Computed values

According to PBE, TiSi2O6 (C222) (C222 order with 33% unlike pairs) has an energy relative to the C222 order with 67% unlike pairs of 14.19 meV/atom.